Simulation summary

According to r2SCAN meta-GGA, Zr3N (space group R-3c) has a shear modulus of 69 GPa and a Young's modulus of 179 GPa.

According to r²SCAN+D4, the (021) surface of Sc4Se3SCl4 (space group Cmm2) has a surface energy of 0.36 J/m².

According to r²SCAN+D4, monoclinic YC$_{7}$ (space group C2/m, monoclinic) has a calculated band gap of 0.00 eV.

According to r2SCAN meta-GGA, the (001) surface of tetragonal TbIr2Si2 (space group P4/nmm) has a surface energy of 1.85 J/m².

According to r2SCAN meta-GGA, the (10-12) face of hexagonal Pb$_{3}$Zr$_{5}$O (space group P6$_{3}$/mcm, hexagonal) has a surface energy of 1.18 J/m².

According to r2SCAN meta-GGA, cubic Ga$_{4}$Re$_{24}$Ta (space group I-43m, cubic) has a shear modulus of 84 GPa and a Young's modulus of 233 GPa.

According to r²SCAN+rVV10, the (0001) surface of KTh2Ga2Ge2N2 (space group R-3m) has a work function of 2.19 eV.

According to r2SCAN meta-GGA, the (331) face of Heusler InNi$_{2}$Mg (spin-paired calculation) has a surface energy of 1.40 J/m².

At the r²SCAN+rVV10 level, cubic Be$_{3}$HgTe$_{4}$ (space group P-43m, cubic) shows a formation energy of -0.33 eV per atom.

At the r2SCAN meta-GGA level, HfH2S (space group Pmmn) shows a density of 8.25 g/cm³, a cohesive energy of 4.40 eV/atom and a states at Fermi level of 0.006 per eV per atom.

According to r2SCAN meta-GGA, rhombohedral Hf$_{2}$Sc$_{2}$B$_{7}$H (space group R-3m, rhombohedral) has a formation energy of -0.97 eV per atom.

According to r²SCAN+U, orthorhombic VAl$_{2}$Mg$_{2}$LiO$_{8}$ (space group Imm2, orthorhombic) has a formation energy of -2.74 eV per atom.

According to r2SCAN meta-GGA, orthorhombic Rh$_{2}$NiTi (space group Cmcm, orthorhombic) has a bulk modulus of 225 GPa.

According to r²SCAN+U, orthorhombic V$_{4}$CdMg$_{3}$F$_{16}$ (space group Immm, orthorhombic) has a shear modulus of 34 GPa and a Young's modulus of 92 GPa.

At the r2SCAN meta-GGA level, monoclinic Zr$_{3}$Sc$_{7}$Cs$_{3}$S$_{15}$ (space group Cm, monoclinic) shows a magnetic moment of 0.00 μB per atom.

According to r2SCAN meta-GGA, the (11-20) face of hexagonal Hf$_{5}$Si$_{3}$B (space group P6$_{3}$/mcm, hexagonal) has a surface energy of 2.16 J/m².

According to r²SCAN+rVV10, hexagonal ZnTi$_{6}$Sb (space group P-6m2, hexagonal) (remark: the magnetic order is undecided) has a magnetic moment of 0.00 μB per atom.

According to vdW-DF-cx, ErCl2 (space group P63/mmc) has a formation energy of -2.15 eV per atom.

According to HSE06, as a correction to r²SCAN+rVV10, the (120) surface of LiZn4AuSi4F30 (space group P-1) has an ionisation energy by HSE06 of 11.72 eV and an electron affinity by HSE06 at the most stable face of 8.10 eV.

According to r2SCAN meta-GGA, orthorhombic IrSi$_{2}$ (space group Pbca, orthorhombic) has a formation energy of -0.52 eV per atom.

At the r²SCAN+rVV10 level, the (110) face of monoclinic AgZn$_{3}$PdP$_{3}$O$_{12}$ (space group C2/c, monoclinic) shows a surface energy of 0.78 J/m².

According to r2SCAN meta-GGA, triclinic ReTa$_{48}$Si$_{15}$ (space group P1, triclinic) has a bulk modulus of 219 GPa.

At the r²SCAN+rVV10 level, tetragonal Nb$_{2}$S (space group P4/nmm, tetragonal) shows a density of 7.03 g/cm³, an energy above competing phases of 33 meV/atom, a cohesive energy of 6.33 eV/atom and a states at Fermi level of 0.68 per eV per atom.

According to r2SCAN meta-GGA, trigonal RuCo$_{9}$Fe$_{2}$ (space group P-3m1, trigonal) has a largest atomic moment of 3.00 μB, a magnetisation of 2.02 T, a size of the spin polarisation at Fermi level of 50 % and a lead of parallel spins over the best other order of 123 meV per magnetic atom.